Simulation summary

We ran HSE06 on the neutral point defect In_i in Ti5In3 (Cmmm, No. 65) (32-atom cell) and found that its DOS within ~0.4 eV of EF is 0.730 states/eV per atom.
When the neutral point defect V_Mn in Sr2MnAsO6 (I4/m, No. 87) (40-atom cell) is calculated with PBEsol, the net spin magnetization integrated over the cell is 9 μB and the largest local spin magnetic moment μ_spin is 2.489 μB.
We ran r2SCAN on LiFe3C (Pm-3m, No. 221) and found that its DOS within ~0.4 eV of EF is 0.712 states/eV per atom, its spin polarisation in the vicinity of the Fermi level is -59.76 % and its largest local spin magnetic moment μ_spin is 2.749 μB.
When the point defect B_C (next to 6 V) in ZrV3C4 (R-3m, No. 166) (1 in 16) is calculated with r2SCAN, the length of lattice vector a is 3.054 angstrom, the c-axis length is 29.53 angstrom, the mean dopant-site bond length (CN = 6) is 2.172 angstrom and the volume change per atom is 0.642 %.
We ran r2SCAN on the point defect Li_Zn in HgZnS2 (I-42d, No. 122) (1 in 8) and found that its length of lattice vector a is 5.647 angstrom, its c-axis length is 11.27 angstrom, its mean dopant-site bond length (CN = 4) is 2.380 angstrom and its volume change per atom is -0.143 %.
We ran PBEsol on Mg2GaAlIn2O8 (Cm, No. 8) and found that its ΔHf is -2.26 eV/atom.
We ran r2SCAN on the (001) NaRuPb2O6 surface (P21/c, No. 14) (16.1 Å film) and found that its DOS within ~0.2 eV of EF is 0.146 states/eV per atom, its spin polarisation in the vicinity of the Fermi level is -14.90 % and its largest local spin magnetic moment μ_spin is 1.212 μB.
When the (110) surface of V2RhPt3 (Pmm2) (6.6 Å film) is calculated with HSE06 (remark: doubtful: it includes the strain energy of another functional's geometry), the surface formation energy is 2.21 J m-2.